First-principles data

r2SCAN+rVV10 gives Bi-doped tetragonal (P42/nmc) ZrO$_{2}$ with Bi on 18.8% of cation sites and compensating vacancies on 4.69% of O sites (stress-free, one quasi-random Zr26Bi6O61 cell) an ECN(Bi) of 5.8, an average first-shell bond length of Bi of 2.299 angstrom, an ECN(Zr) of 6.6, an average first-shell bond length of Zr of 2.154 angstrom, an ECN(O) of 3.3 and an average first-shell bond length of O of 2.170 angstrom.